First-principles data

With PET-OMAD-S (machine-learned potential), we obtain for ordered Ga0.5Al0.5As0.5Sb0.5 (space group No. 156) a volume of 26 Å³ per atom.